Computed values

According to DFT (r2SCAN), BaAu2Zn2 in P4/nmm has a bulk modulus of 65 GPa.
According to DFT (r2SCAN), Mg2CoIrP2 in Ibam has an electrons per atom (filled shells, Co 3d) of 8.0, a band centre from the Fermi level (filled shells, Co 3d) of -2.30 eV, an electrons per atom (filled shells, Ir 5d) of 8.1, a band centre from the Fermi level (filled shells, Ir 5d) of -3.74 eV, an electrons per atom (filled shells, P 3p) of 4.2 and a band centre from the Fermi level (filled shells, P 3p) of -4.93 eV.